According to r²SCAN+rVV10, LaAuBi (P63/mmc) has a states at Fermi level with spin-orbit coupling of 0.05 per eV per atom.